[DFT-r2SCAN] CsLiTl2O4 (P2/m): calculated density = 8.16 g/cm^3, E_coh per atom = 3.34 eV/atom
[DFT-r2SCAN] beta1-NiZn: calculated density = 8.91 g/cm^3, energy relative to competing phases = -51 meV atom⁻¹, E_coh per atom = 3.32 eV/atom, Fermi-level density of states = 0.27 per eV per atom
[DFT-r2SCAN] CuPt2S4 (Fd-3m): enthalpy of formation = -0.4 eV/atom
[r²SCAN+D4] YBi3O4Cl4 (Pmm2): average electron effective mass = 0.36 m0
[DFT-PBE] NaYTa2N4 (P2/m), (001)-oriented surface: surface energy = 1.4 J m⁻²
[r²SCAN+rVV10] ytterbium disilicide (I41/amd), (105)-oriented surface: surface energy = 1.0 J m⁻²
[r²SCAN+rVV10] Ce4B3C4 (P2/m), (001) surface: surface energy = 1.8 J m⁻²
[DFT-r2SCAN] NaVO2(OH)2 (Pnma): calculated density = 2.35 g/cm^3, energy relative to competing phases = 63 meV atom⁻¹, E_coh per atom = 4.62 eV/atom